At the PET-OMAD-S (machine-learned potential) level, Cu2 S3 Zr1 in Cc, #9 shows a V/N of 19 A^3/atom. According to TASK, O8 Ru2 Ta1 V1 in Imm2, #44 has a near-Fermi-level density of states (DOS, window half-width ≈ 0.4 eV) of 0.422 states/eV per atom. At the HSE06+D3 level, scandium oxyiodide in C2/m, #12 (-3% biaxial strain in the (100) plane) (remark: doubtful: two programs disagree under rVV10) shows a strain-induced change in total energy of 21.85 meV atom⁻¹. At the r2SCAN-L level, Be6CdHgS8 in F-43m shows a strong-absorption edge at α = 10 × 10⁴ cm⁻¹ of 3.678 eV, a reflectivity at 589 nm of 19.26 %, a refractive index at a wavelength of 589 nm of 2.564, a k (589 nm) of 0.000, a refractive index at a wavelength of 193 nm of 3.321 and a k (193 nm) of 1.903. At the AM05 level, Sc3Ir4Zn in R-3m (remark: doubtful: it includes the strain energy of another functional's geometry) shows a formation energy of -0.8 eV per atom. According to DFT (LDA), O2 Pb1 Zn1 in P4mm, #99 has a formation energy of -1.2 eV per atom. According to HISS, Al3 Si2 Y2 in C2/m, #12 (-3.6% biaxial strain in the (100) plane) has a calculated band gap Eg of 0.0 eV. At the DFT-r2SCAN level, Au1 In1 Se2 in R-3m, #166 shows a near-Fermi-level density of states (DOS, window half-width ≈ 0.2 eV) of 0.424 states/eV per atom and a ⟨vF⟩ of 5.566 10⁵ m/s. According to DFT-PBEsol, LuMg2La in Fm-3m has a formation energy of -0.1 eV per atom. According to DFT-HSE06, Ga3 Se2 Te2 in C2/m, #12 has a formation energy of -0.3 eV per atom. At the DFT-HSE06 level, Br1 Cs1 F2 in R-3m, #166 shows a calculated band gap Eg of 4.8 eV. At the DFT-r2SCAN level, Cu1 Na2 S4 Sb1 in Amm2, #38 (+3% biaxial strain in the (001) plane) shows a lattice constant a of 4.382 Å, a lattice parameter b of 8.011 Å, a c of 11.58 Å, a mass per unit volume of 2.937 g/cc, a mean nearest-neighbour distance of 2.459 Å and a shortest Cu nearest-neighbour distance of 2.322 Å.